* Al₆CuAuHf₄ [C2/m], -0.5% equibiaxial strain in (001): GGA-PBEsol mean atomic volume 16 Å^3/atom